DFT results

Within HSE06, the O-site F dopant in a-InGaZnO4 (270 K/ps quench) (at an O site originally bonded to Ga at 1.88 Å, Ga at 1.91 Å, Zn at 2.09 Å, In at 2.28 Å) (remark: a learned potential made the glass; not checked against measurements; one site in one model; may include the glass's own relaxation; the ion has left its site, so it's more like an interstitial near a neutral vacancy; includes a lasting rearrangement of the glass) is found to have a transition level below conduction band (+1/-1) of -0.62 eV.